Crystal	Symmetry	Functional	Result
Cd6TeSSe4	Cm, No. 8	r2SCAN	mean S–neighbor distance (4 nearest neighbors) 2.574 Å; mean Te–neighbor distance (4 nearest neighbors) 2.803 Å
MgZn4S3O2	Imm2, No. 44	r2SCAN	mean S–neighbor distance (4 nearest neighbors) 2.328 Å
Hg3ZnS2Te2	Cm	PBEsol	mean S–neighbor distance (4 nearest neighbors) 2.525 Å
Li2Al2Se3S	Pm, No. 6	PBE	mean S–neighbor distance (4 nearest neighbors) 2.288 Å; mean Se–neighbor distance (4 nearest neighbors) 2.534 Å
In2Al2Se5S	C2, No. 5	PBEsol	mean S–neighbor distance (4 nearest neighbors) 2.538 Å; mean Se–neighbor distance (4 nearest neighbors) 2.653 Å
Cd4SeS2Te	Pmm2, No. 25	PBEsol	mean S–neighbor distance (4 nearest neighbors) 2.547 Å
CdZn5TeS2Se3	Cm	LDA	mean S–neighbor distance (4 nearest neighbors) 2.348 Å; mean Te–neighbor distance (4 nearest neighbors) 2.560 Å
Cd2TeS	Cm, No. 8	PBEsol	mean S–neighbor distance (4 nearest neighbors) 2.543 Å; mean Te–neighbor distance (4 nearest neighbors) 2.802 Å